Computed values

crystal; symmetry; functional; result
La6PTe5; C2/m, No. 12; r2SCAN+rVV10; "single-crystal elastic constant C11 99.4 GPa; single-crystal elastic constant C12 33.9 GPa; single-crystal elastic constant C13 49.7 GPa; single-crystal elastic constant C22 99.0 GPa; single-crystal elastic constant C23 49.4 GPa; single-crystal elastic constant C33 82.5 GPa"
CrRh2O6; P42/mnm; r²SCAN; "bare plasma frequency ω_pl 2.15 eV; rms Fermi velocity ⟨v_F²⟩^(1/2) 2.69 ×10⁵ m/s; product of resistivity and mean free path 33.7 ×10⁻¹⁶ Ω m²; minimum unscreened plasma frequency 2.07 eV; largest intraband plasma frequency 2.19 eV; ρ × λ (best axis) 33.4 ×10⁻¹⁶ Ω m²"
(HBr)2(Se2Br2); P1, No. 1; r2SCAN+rVV10; calculated energy band gap 1.54 eV
La2Y3Au2; C2/m, No. 12; r²SCAN; B_0 51 GPa
C14H12BNO8; P-1; r2SCAN+rVV10; "electron occupation of the 2p subshell per carbon atom 2.6; occupied C 2p band center relative to the valence band maximum -4.51 eV; electron occupation of the 1s subshell per hydrogen atom 0.6; occupied H 1s band center relative to the valence band maximum -5.97 eV; electron occupation of the 2p subshell per boron atom 1.3; occupied B 2p band center relative to the valence band maximum -4.19 eV"
La2IrAgAu; P4/nmm, No. 129; r²SCAN; "electron occupation of the 5d subshell per lanthanum atom 2.1; normalized first moment of the occupied La 5d projected density of states about E_F -2.54 eV; electron occupation of the 4f subshell per lanthanum atom 0.2; normalized first moment of the occupied La 4f projected density of states about E_F -2.13 eV; electron occupation of the 5d subshell per iridium atom 8.1; normalized first moment of the occupied Ir 5d projected density of states about E_F -2.39 eV"
TiGeO4; I-4m2; r²SCAN; r2SCAN-calculated gap in the absence of spin-orbit effects 2.83 eV
Y3Mg3Ni2; C2/m, No. 12; r²SCAN; "width of the hyperbolic frequency range 0.00 eV; absorptive part ε_2 of the interband dielectric function averaged from 800 to 2500 nm 35"
SrTaF6; R-3m, No. 166; r²SCAN; "zz component of the Sr electric-field-gradient tensor in its principal axis system 1.07 ×10²¹ V/m²; asymmetry parameter η of the Sr EFG tensor 0.00; absolute value of eQV_zz/h at the strontium nucleus 7.85 MHz; frequency of the uppermost Sr NQR line 1.31 MHz; zz component of the Ta electric-field-gradient tensor in its principal axis system -13.3 ×10²¹ V/m²; asymmetry parameter η of the Ta EFG tensor 0.00"
AuSe2Br6; P-1, No. 2; r2SCAN+rVV10; magnetic moment 0.00 μ_B/atom
TaV4Mn5; P4/mmm, No. 123; r²SCAN; B_0 106 GPa
Rb2AuHCl6; I4/mmm; r2SCAN+rVV10 shifted to the HSE06 gap; "calculated energy difference ΔE (absorption onset minus band gap) 0.22 eV; direct optical absorption onset E_onset at 10 μm⁻¹ 3.15 eV; direct optical absorption coefficient α at λ = 589 nm 0.00 per μm; photovoltaic efficiency limit of a 0.5 μm film from direct optical transitions 6.3 %"
Bi2ScCrO6; P21/c, No. 14; r2SCAN+U; "single-crystal elastic constant C11 273 GPa; single-crystal elastic constant C12 147 GPa; single-crystal elastic constant C13 123 GPa; single-crystal elastic constant C22 261 GPa; single-crystal elastic constant C23 117 GPa; single-crystal elastic constant C33 294 GPa"
Eu2OsH6; Fm-3m; r²SCAN; "single-crystal elastic constant C11 110 GPa; single-crystal elastic constant C12 31.9 GPa; single-crystal elastic constant C44 28.6 GPa"
TlCrP2Se7; C2, No. 5; r2SCAN+rVV10; magnetic moment 0.00 μ_B/atom
Ti6In2N; I4/mmm, No. 139; r²SCAN; "Ti 3d contribution to N(E_F) in states per eV per Ti atom 0.76; In 5s contribution to N(E_F) in states per eV per In atom 0.003; In 5p contribution to N(E_F) in states per eV per In atom 0.051; N 2p contribution to N(E_F) in states per eV per N atom 0.057"